Computed values

formula	case	functional	remark	εF − εc [eV]
heavily doped Ge (Fd-3m) with P substituting for 0.463% of the host atoms (2.0×10²⁰ cm⁻³)	periodically doped with neutral impurities, r2SCAN cell parameters from before doping, excluding SOC, CB edge read at the L point	TASK on r2SCAN geometries	not checked against measurements; the sampled k-points may miss some valleys	0.190